Simulation summary

Calculations on one impact of a neutral 50 eV Ar atom on structurally reorganized variant of NH2- and NH-bearing amorphous Si3N4 (75° off-normal incidence, trajectory 0.93 Å from H 0.8 Å beneath the top and 1.55 Å from N 1.4 Å beneath the top, 0 K substrate) with r2SCAN molecular dynamics (remark: not checked against measurements; one trajectory, not a mean; a learned potential made the glass) yield a number of substrate bonds left broken of 0.00.
Calculations on Co incorporated on the Ta sublattice in B-Ta2O5 with DD-RSH-CAM yield a nearest-neighbour distance dNN of Co (neighbour: O), charge +6 of 1.74 Å, a Δr(Co) from the lattice site, q = +6 of 1.12 Å, a nearest-neighbour distance dNN of Co (neighbour: O), charge +4 of 1.74 Å, a Δr(Co) from the lattice site, q = +4 of 0.83 Å, a nearest-neighbour distance dNN of Co (neighbour: O), charge +2 of 1.84 Å and a Δr(Co) from the lattice site, q = +2 of 0.61 Å.
Calculations on zincblende ZnO with 4.17% Y and 2.08% charge-compensating vacancies on the cation sublattice (cell and ions relaxed to zero stress, single Zn45Y2O48 SQS cell) with HSE06 on r2SCAN+rVV10 geometries (remark: not checked against measurements) yield an energy above the wurtzite phase of 28.9 meV per formula unit.
Calculations on the band of the antisymmetric C-H stretch of CH3 bonded to O (4 modes per cell) at the reacting site after the step Si-H* + SiPh(OMe)3 → Si-SiPh(OMe)2* + MeOH on H-passivated Si(100)-2×1 surface made up of H–Si–Si–H dimers (1.2 nm² surface cell) with r2SCAN+rVV10 (remark: the product may have lower forms) yield an intensity-weighted average harmonic wavenumber of 3066 1/cm, an anharmonic frequency (Morse estimate) of 2932 1/cm and a harmonic frequency with H replaced by D of 2273 1/cm.
With r2SCAN+rVV10//rev-vdW-DF2, we obtain for SiH2Cl2(ads) → SiH2Cl(ads) + Cl(ads) on WSi2(112) (tetragonal, Si termination, O precoverage 12.9 nm⁻²) (supercell area of 1.24 nm²) (remark: the same calculation in rev-vdW-DF2 missed its lab check on clean surfaces' barriers; the barrier may be too high, as the path starts above the reactants' lowest state; the surface itself rearranges; the layer rearranges into a higher form than its reference, and a lower one may exist; may include a further rebuilding of the surface) an apparent activation barrier, referenced to the gas-phase reactant of 1.87 eV.
With PBE0-D3(BJ) on r2SCAN+rVV10 geometries, we obtain for one H2O molecule in glassy ZrSiO4 (most stable site in a single supercell, center 1.96 Å from the nearest unperturbed host atom, shortest guest–host distance d(H–O) = 1.60 Å) (remark: not checked against measurements; a learned potential made the glass; bonds of the glass change; for the intact gas, which may also react with the glass) an E_sol (vs. free gas, < 0 if bound) of -1.28 eV.
With r2SCAN+rVV10, we obtain for NO/aminated m-HfO2(001) (3.8 μ-NH2 and 3.8 μ-OH per nm²) (undissociated, 0.95 molecules/nm²) (remark: the surface is metastable, as it has a lower form) a total Bader charge summed over the adsorbate atoms, net of nuclear charge of -0.06 e, an E_vac(after adsorption) − E_vac(before adsorption) of -0.10 eV and an absolute Hirshfeld spin moment of the adsorbate of 0.91 Bohr magnetons.
With r2SCAN+rVV10, we obtain for Si2H6 on hydroxylated β-Ga2O3(010) carrying 5.8 on-top and 5.8 bridging OH groups per square nanometre (undissociated, 0.73 molecules/nm²) a substrate deformation energy E_def,sub of 0.01 eV, an adsorbate deformation energy of 0.03 eV, an interaction term of the adsorption energy, with adsorbate and surface in their deformed geometries of -0.54 eV and a ΔEc,nl on adsorption (nonlocal dispersion term) of -0.30 eV.
Calculations on Cl* on Si-terminated PtSi(011) (b < a < c) pre-covered with 7.6 Pt nm⁻² (supercell area of 1.58 nm²) with r2SCAN+rVV10//rev-vdW-DF2 (remark: the same calculation in rev-vdW-DF2 missed its lab check on clean surfaces; the surface itself rearranges; the layer has a lower arrangement that the search missed) yield an adsorption energy, with more negative values meaning stronger binding of -3.56 eV and an adsorption energy difference from the bare surface (positive if weaker) of 0.44 eV.
Calculations on ordered O-for-N substitution (1 per 8 N sites) in TiN (titanium nitride) (space group #225) (neutral Ti8N7O cell of symmetry Fm-3m, in tension along [100], other stresses relaxed) with DFT-r2SCAN yield a d(Ti–O) of the most stretched bond at tensile strain ε = 11.2% of 2.627 Å, a d(Ti–O) of the most stretched bond at tensile strain ε = 12.5% of 2.672 Å, a d(Ti–O) of the most stretched bond at tensile strain ε = 15% of 2.756 Å and a d(Ti–O) of the most stretched bond at tensile strain ε = 17.5% of 2.841 Å.
Calculations on the band of the symmetric Hf-N stretch of N bonded to two C and Hf (mixed with the rock of CH3 bonded to N; symmetric N-C stretch of CH3 bonded to N; one mode per cell) at the reacting site after the step O-H* + Hf(NMe2)4 → O-Hf(NMe2)3* + HNMe2 on AlN(10-10) passivated with one OH group on every outermost Al and one H atom on every outermost N (0.9 nm² surface cell) with DFT-PBEsol (remark: the product may have lower forms) yield a harmonic frequency of 510 1/cm.
Calculations on C on O's site in HfZrO4 (space group Pc) (on the O site with 2 Hf + 2 Zr neighbours at a mean 2.19 Å, net spin 1 μB at charge +3 and 0 μB at charge +2) with HISS (remark: it has rearranged away from the named sites; such values missed their lab check) yield a Franck–Condon relaxation energy in charge state +3 after a vertical transition from charge state +2 of 1.25 eV, a Huang–Rhys factor on the q = +3 potential energy surface, starting from the q = +2 structure of 34, an effective vibrational quantum ħΩ at charge +3 along the generalized coordinate Q between charge states +3 and +2 of 32 meV, a Franck–Condon relaxation energy in charge state +2 after a vertical transition from charge state +3 of 1.18 eV, a Huang–Rhys factor on the q = +2 potential energy surface, starting from the q = +3 structure of 33 and an effective vibrational quantum ħΩ at charge +2 along the generalized coordinate Q between charge states +3 and +2 of 30 meV.
With DFT-HSE06, we obtain for arsenic vacancy near the HfO2/GaAs(110) interface (7.1 Å into the GaAs from interface 1, the upper (110) face of GaAs against HfO2, site bonded to 4 Ga) (remark: one site in one model; a metastable level; this method missed its lab check) a +3/+2 trap level above the GaAs valence band edge of 0.08 eV, an EC − Et (+3/+2, GaAs) of 1.17 eV, a defect level (+3/+2) above EV of a-HfO2 of 3.48 eV, a depth of the (+3/+2) defect level below the conduction band edge of amorphous HfO2 of 2.08 eV, a +1/0 trap level above the GaAs valence band edge of 0.74 eV and an EC − Et (+1/0, GaAs) of 0.51 eV.
Calculations on Hf incorporated on the Ga sublattice in ordered Ga0.75Al0.25P (space group #215) (atomically ordered alloy) with DFT-r2SCAN yield a nearest-neighbour distance dNN of Hf (neighbour: P), charge 0 of 2.50 Å and a Δr(Hf) from the lattice site, q = 0 of 0.02 Å.
Calculations on an ordered monolayer of the phosphonic acid C10H6F17O3P (R-PO(OH)2 → RPO3H* + H*, R = 1H,1H,2H,2H-perfluorodecyl, H* on a surface anion) on bare (10-10)-oriented GaN surface (areal density 2.03 nm⁻², 1-molecule supercell) with r2SCAN+rVV10 on rev-vdW-DF2 geometries (remark: this kind of calculation missed its lab check; such changes were mostly too negative; protons moved, so the layer isn't quite the equation's product) yield a coating-induced work function change Δφ from the vacuum level shift under flat-band conditions of 0.69 eV.
With r2SCAN-D4/SMD//B3LYP-D4, we obtain for the reaction of aqueous HF plus H3O⁺ that breaks the Sn–N bond in a SnF3-NHSn(OH)3 cluster representing the oxidized surface of tin nitride (microsolvated by 3 additional H2O, c(preassociated etchant) = 1 mol/L, entering ligand first adds to the metal center) (remark: this method missed its lab check; the metal has fewer neighbors than in many solids, so may react far more easily than its film; the metal may hold too few waters; ωB97M-V's barriers on metals are below measured ones; forms with a further bridge, which can be much lower, were left out) a ΔG‡(25 °C, largest rise from reactants or any earlier minimum) of 90.3 kJ mol⁻¹ and a log10 of the per-bond transition state theory rate in s⁻¹ at 25 °C with 1 M preformed etchant complex of -3.0.
With DFT-r2SCAN, we obtain for Ru at the Σ17 symmetric tilt GB in fcc Cu with boundary plane (410) and tilt axis [001] (replacing Cu, 1.26 solute atoms per nm²) (remark: the functionals differ on the solute's moment) a magnetic moment of the Ru solute of 1.36 Bohr magnetons.
Calculations on the band of the C-C stretch of CH bonded to two C (mixed with the bend of CH bonded to two C; the 3rd highest in wavenumber of 4 such; one mode per cell) at the reacting site after the step O-H* + SiPh(OMe)3 → O-SiPh(OMe)2* + MeOH on a-SiO2 with 4.1 surface OH sites per nm² (1.5 nm² surface cell) with DFT-PBEsol (remark: not checked against measurements; one small patch, and a learned potential made the glass; the product may have lower forms) yield an IR band intensity per simulation cell (electric field along the surface normal) of 0.3 km/mol.
Calculations on an O atom (bonded to 4 In; 3.34 Å from the defect) at interstitial H (charge -1; as a hydroxyl; nearest metals In at 2.2 Å, In at 2.5 Å, Zn at 2.5 Å, In at 2.9 Å and Zn at 3.2 Å) in amorphous In-Zn oxide (In:Zn = 2:1) with DFT-r2SCAN (remark: not checked against measurements; a learned potential made the glass; it may ionize in a larger cell; metals trap two of the electrons, and in HSE06 such forms are almost never as stable as charge +1; without the cell's charged background, about 0.2 eV higher per unit of positive charge; with the core hole its sign may differ) yield an initial-state O 1s binding energy relative to the average for oxygen in the defect-free film of 0.41 eV and an initial-state chemical shift of the O 1s XPS binding energy from the same atom's defect-free value of 0.00 eV.
With DFT-r2SCAN, we obtain for the 11 O atoms (those within 4 Å of the defect) at interstitial H (charge -1; as H on metal; nearest metals Ga at 1.6 Å, In at 2.3 Å, Ga at 3.0 Å, In at 3.1 Å and Ga at 3.2 Å) in a-In-Ga-O (cation ratio In:Ga = 1:5) (remark: not checked against measurements; a learned potential made the glass; usually not the lowest form at this charge; without the cell's charged background, about 0.2 eV higher per unit of positive charge) a mean initial-state ΔEB(O 1s) relative to the same atoms with no defect of -0.09 eV.
Calculations on an ordered monolayer of the alcohol C10H5F17O (R-OH → RO* + H*, R = 1H,1H,2H,2H-perfluorodecyl, H* on a surface anion) on bare tetragonal SrTiO3(001), TiO2-ended with rev-vdW-DF2 (remark: not checked against measurements; a small difference, which magnifies errors) yield a differential reaction energy per molecule from 1.65 to 2.20 molecules/nm² (negative = favorable) of -1.2 eV and a differential reaction energy per molecule from 2.20 to 3.30 molecules/nm² (negative = favorable) of -1.7 eV.
Calculations on Zn2SnO4 (P4122) with 3.12% of the O sites occupied by H (1.5×10²¹ cm⁻³) (dopants neutral and periodically repeated, neighbours 3 Zn and 1 Sn, cell held at the undoped r2SCAN lattice, Wyckoff site symmetry 1, SOC off) with LAK on r2SCAN geometries (remark: the same calculation in HSE06 missed its lab check) yield a calculated bandgap shift upon doping, measured between the host-like band edges of 0.271 eV.
Calculations on the band of the antisymmetric deformation of CH3 bonded to three Mo (2 modes per cell) at the reacting site after the step AlMe3 → AlMe2* + Me* on clean Mo(110) surface (1.1 nm² surface cell) with r2SCAN+rVV10 (remark: such values missed their lab check in r2SCAN+rVV10; the product may have lower forms) yield a lowest harmonic frequency in the band of 1307 1/cm and a max. harmonic freq. in the band of 1339 1/cm.
Calculations on S adsorbed on Pt(111) (2.1 S/nm², most stable site) with BEEF-vdW on rescaled rev-vdW-DF2 geometries (remark: the same calculation in rev-vdW-DF2 missed its lab check on pure metals) yield a S adsorption energy E_ads referenced to gas-phase H2S minus H2 (negative values are exothermic) of -1.80 eV.
Calculations on one CH4 molecule in glassy TiSi2O6 (at one cell's bottleneck, in a ring of 3 Ti, 4 Si and 7 O atoms, centred 2.17 Å from the nearest atom of the undisturbed glass, closest contact H to O 2.09 Å) with PBE0-D3(BJ) on r2SCAN+rVV10 geometries (remark: not checked against measurements; a learned potential made the glass; counted from a lower form of the glass) yield an Ea for diffusion (highest transition state on the easiest route through the glass vs. the most stable site) of 1.84 eV.
Calculations on a shorted capacitor of wurtzite Al0.67Sc0.33N (0001) between W(110) electrodes (8 cation planes thick, ordered alloy with zigzag chains of the rarer cation, bcc W strained to fit the film, abrupt single-domain model, with 2/3 N added for each outermost cation at its top interface, polarized toward the top interface, at the interface that the polarization points away from) with r2SCAN+rVV10 (remark: not checked against measurements) yield a number of contacts from film N to electrode W, normalized by interface area of 18.1 per nm², a shortest distance from a film nitrogen atom to an electrode tungsten atom of 2.05 Å, an average length of interfacial contacts between N atoms of the film and W atoms of the electrode of 2.30 Å, a number of contacts from film Al to electrode W, normalized by interface area of 18.1 per nm², a shortest distance from a film aluminum atom to an electrode tungsten atom of 2.69 Å and an average length of interfacial contacts between Al atoms of the film and W atoms of the electrode of 3.05 Å.
With binary-encounter-Bethe (BEB) theory on G0W0 levels//ωB97X-D3(BJ), we obtain for gaseous SnF(NH2) (name: amidofluorotin) (remark: not checked against measurements) a total EI cross section (70 eV) of 7.90 Å², a total EI cross section (100 eV) of 7.74 Å², a total EI cross section (200 eV) of 6.25 Å², a total EI cross section (500 eV) of 3.74 Å² and a total EI cross section (1000 eV) of 2.28 Å².
Calculations on As incorporated on the O sublattice in corundum (Al2O3) (relaxed off-site As, interstitial–vacancy-like configuration, defect charge +5) with PBEsol (partly with r2SCAN force constants) + T-matrix (remark: not checked against measurements; the defect's scattering is probably a little low; a charged defect's resonance can depend on the cell's size; rough, as an atom is too loosely held to be harmonic) yield a lowest phonon resonance frequency (sharp or broad resonance) in the scattering phase shifts of 1.6 THz.
Calculations on the reaction WF6(g) + 3 CH3CH(CH3)OH(g) → W(s) + 3 CH3C(CH3)O(g) + 6 HF(g) with optB88-vdW//rev-vdW-DF2 (remark: this method missed its lab check, putting depositions too far uphill) yield an electronic energy of reaction of 5.31 eV, a free energy change of the reaction at 200 °C, 1 bar of each gas of 1.27 eV, a free energy change of the reaction at 300 °C, 1 bar of each gas of 0.51 eV and a free energy change of the reaction at 400 °C, 1 bar of each gas of -0.25 eV.
Calculations on an isolated Ag adatom on Ir(111) under 1.5% biaxial tensile strain with transition-state theory on PBEsol with r2SCAN+rVV10's prefactor (remark: not checked against measurements) yield a k_hop per path along the easiest direction (T = 25 °C) of 1.1e+10 s⁻¹ and a k_hop per path along the easiest direction (T = 100 °C) of 2.9e+10 s⁻¹.
Calculations on the reaction AlH3(N(CH3)3)* → AlH2(N(CH3)3)* + H* on Al-terminated D023-ZrAl3(110) with r2SCAN+rVV10//rev-vdW-DF2 (remark: this method puts whole depositions too far uphill) yield a surface reaction energy ΔE, each adsorbate in its own cell of -0.12 eV.
With r2SCAN with semicore states, we obtain for an O atom (bonded to 1 In, 1 Ga and 1 Zn at 1.80 to 2.09 Å) in amorphous In-Ga-Zn oxide (In:Ga:Zn = 1:1:4) (defect-free, quenched sample 5) (remark: such values missed their lab check; a learned potential made the glass) a ¹⁷O quadrupole coupling constant (C_Q) of 3.51 MHz.